r²SCAN gives Hf4BeB7 (P-6m2) a net magnetic moment of 0.00 μB/atom.
r²SCAN gives Nb1 O5 V1 (#129) a formation energy of -2.69 eV/atom.
r2SCAN+U gives Mo1 O5 Zn4 (#131) (temperature: 300) a share of the heat-carrying phonons' scattering that is by four-phonon collisions at 300 K by the Boltzmann equation in r2SCAN+U of 11.0 %, a free path beyond which half of the heat is carried at 300 K by the Boltzmann equation in r2SCAN+U of 62.0 nm and a rise in the lattice thermal conductivity in r2SCAN+U at 300 K with one isotope of each element of 9.2 %.
anisotropic Eliashberg theory in r2SCAN gives Pt1 Sc1 Si1 (#62) a superconducting temperature by anisotropic Eliashberg theory in r2SCAN of 0.3 K.
r2SCAN+rVV10 gives Ag1 Ga1 Hg2 Te4 (#31) a lattice thermal conductivity along a at 300 K by the Boltzmann equation in r2SCAN of 0.51 W/(m K), a lattice thermal conductivity along b at 300 K by the Boltzmann equation in r2SCAN of 0.37 W/(m K), a lattice thermal conductivity along c at 300 K by the Boltzmann equation in r2SCAN of 0.50 W/(m K), a free path beyond which half of the heat is carried at 300 K by the Boltzmann equation in r2SCAN of 11.9 nm, a mean lattice thermal conductivity with one isotope of each element at 300 K by the Boltzmann equation in r2SCAN of 0.46 W/(m K) and a share of the heat-carrying phonons' scattering that is by four-phonon collisions at 300 K by the Boltzmann equation in r2SCAN of 34.0 %.
r²SCAN predicts that C2 Nb1 Zr1 (#166) has a volume of 12.1 Å³/atom.
r²SCAN gives Ba4LaO5 (I4) a bulk modulus of 75 GPa.
r2SCAN+rVV10 predicts that Hf1 Se4 Sr2 (#55) has a net magnetic moment of 0.00 μB/atom.